trigonal Sc$_2$CaTe$_3$ [P-3m1, No. 164] by LDA => calculated band-gap energy 0.00 eV
monoclinic Bi$_2$SnIn$_2$ [C2/m, No. 12], (100) biaxial strain, ε = -1% by PBEsol => volume 28.1 Å³ per atom